Computed values

cubic CoSi₂ [Fm3̄m, #225], cleavage on the (211) plane, fluorite structure by r²SCAN (remark: this method missed its lab check; leaves out plastic flow and lattice trapping) => lowest mode-I Griffith critical stress intensity K_G among all crack-front directions 0.98 MPa m^0.5, Griffith K_Ic for the toughest crack-front direction 1.01 MPa m^0.5